r2SCAN+D4 gives GaAlIn4Te2Se4 [Cm] (remark: doubtful: it includes the strain energy of another functional's geometry) an energy of mixing from In2GaTeSe2 and In2AlTeSe2 in the Cm structure of 6.248 meV/atom.